Computed values

methylated amorphous SiO2 with 2.8 Si-CH3/nm² and 1.4 OH/nm² (model of SiOCH), reaction O-H* + Ru(dmpd)2 → O-Ru(dmpd)* + Hdmpd (Ru(dmpd)2 = bis(2,4-dimethylpentadienyl)ruthenium) at a full inhibitor layer of acetic acid (bound by AcOH + OH* → C2H3O2* + H2O; 0.7 per nm²), at a gas pressure of 10 Pa, in a 1.45 nm² simulation cell by transition-state theory on rev-vdW-DF2//r2SCAN+rVV10 (remark: not checked against measurements; a higher saddle may lie on the way; from a constrained structure, not a true saddle; one patch of a glass that a learned potential made; the slab may have a lower form; the true top may be higher; with estimated vibrations) => Arrhenius activation energy for reaction from the adsorbed state (250 °C) 2.59 eV, log10[k(250 °C)/s⁻¹] for the adsorbed precursor state reacting -10.6, lg(k_rev/s⁻¹), T = 250 °C 10.5, log10 of the reaction probability per surface collision at 250 °C -25.2
NH2/NH-terminated amorphous Si3N4 (4.3 NH2/nm², 4.3 NH/nm²), reaction N-H* + Hf(MeCp)2Me(OMe) → N-Hf(MeCp)2Me* + MeOH (Hf(MeCp)2Me(OMe) = methoxo(methyl)bis(methylcyclopentadienyl)hafnium) at a full inhibitor layer of acetic acid (bound by AcOH + NH2* → C2H3O2* + NH3; 4.3 per nm²), at a gas pressure of 10 Pa, in a 1.16 nm² simulation cell by transition-state theory on optB88-vdW//r2SCAN+rVV10 (remark: not checked against measurements; a spectator ligand has slipped on or left its metal; its edge-sharing tetrahedra may be unusually reactive; one patch of a glass that a learned potential made; the slab has a lower form; with estimated vibrations) => Arrhenius activation energy for reaction from the adsorbed state (250 °C) 2.36 eV, log10[k(250 °C)/s⁻¹] for the adsorbed precursor state reacting -12.9, lg(k_rev/s⁻¹), T = 250 °C 10.0, Ea,des of the gaseous product at 250 °C (Arrhenius) 0.71 eV, lg(k_des/s⁻¹) for gaseous product desorption, T = 250 °C 11.9, log10 of the reaction probability per surface collision at 250 °C -22.1